Computed values

When In6GaP5As2 (I4mm, no. 107) ((001) biaxial strain, ε = +0.8%) is calculated with r²SCAN, the calculated E_g is 0.00 eV.
When Ga2Al3Sb5 (Cm, no. 8) ((001) biaxial strain, ε = -1.5%) is calculated with GGA-PBE, the V/N is 29.6 A^3/atom.
We ran GGA-PBE on Sn2GeSeTe2 (P-3m1, no. 164) (remark: doubtful) and found that its Voigt–Reuss–Hill shear modulus is 32.20 GPa, its E_VRH is 78.38 GPa, its c11 is 86.87 GPa, its c12 is 18.99 GPa, its c13 is 32.69 GPa and its c33 is 72.99 GPa.
When WTa7 (P2/m, no. 10) is calculated with EAM (force field), the bulk modulus B_0 is 205 GPa.
We ran r2SCAN+D3(BJ) on Al2SeS (P3m1, no. 156) ((0001) biaxial strain, ε = +3%) and found that its effective mass of electrons is 0.49 m₀.
When SnSiO4 (Cmmm, no. 65) ((001) biaxial strain, ε = -1%) is calculated with GW (G0W0@PBEsol), the calculated smallest direct gap is 4.367 eV.
When SrCaCd4Bi4 (P2/m, no. 10) is calculated with GGA-PBEsol, the V/N is 30.7 A^3/atom.
When RbCdBr3 (P63mc) is calculated with GGA-PBEsol, the average high-frequency dielectric constant is 3.477, the directionally averaged long-wavelength refractive index is 1.865 and the linear birefringence (e-ray index minus o-ray index) is 0.037.